First-principles data

We ran B2GP-PLYP-D3(BJ)//ωB97X-D3(BJ) on the dissociation of gaseous FeF(CO)4 into FeF(CO)3 and CO (remark: not checked against measurements; a ground state's spin is unsure; spin-contaminated) and found that its BDE at 0 K is 1.51 eV.

When (cyclopentadienyl)tris(dimethylamido)hafnium adsorbed on a full inhibitor layer of (dimethylamino)trimethylsilane (bound by SiMe3(NMe2) + H* → SiC3H9* + C2H7N; 2.8 per nm²), less one molecule per cell, on amorphous SiO2 with 4.1 OH per nm² (1.45 nm² cell) is calculated with HSE06-D3(BJ)//r²SCAN+rVV10 (remark: not checked against measurements; one patch of a glass that a learned potential made; the slab has a lower form), the energy of molecular adsorption, with negative values meaning bound is -0.83 eV.

When VO(OiPr)3 adsorbed on hydroxylated α-Al2O3(0001), with 15.3 bridging OH per nm² (coverage 0.73 per nm², intact) is calculated with r²SCAN+rVV10 (remark: not checked against measurements), the electronic adsorption energy ΔE_ads, exothermic negative is -1.56 eV.

We ran r²SCAN+rVV10 on the reaction Mo(NMe2)4 → Mo(NMe2)3* + NMe2* (Mo(NMe2)4 = tetrakis(dimethylamido)molybdenum) at a full inhibitor layer of acetylacetone (enol) (bound by Hacac → C5H7O2* + ½ H2; 2.7 per nm²) on bare W(110) slab (slab cell with a surface area of 1.48 nm²) (remark: not checked against measurements; a structure isn't fully relaxed; from a constrained structure, not a true saddle; its electronic state is in doubt; the inhibitors move aside, over an unknown barrier) and found that its apparent activation energy relative to the separated reactants is 5.10 eV, its activation energy from the adsorbed state is 5.83 eV and its TS energy on the inhibited surface relative to that on the uninhibited surface, each at its best site is 9.91 eV.